DFT results

crystal; symmetry; method; cell volume per atom [Å^3/atom]
ordered Sn0.8Ge0.2Te; R-3m; PET-MAD-S 1.6 (machine-learned potential); 31.3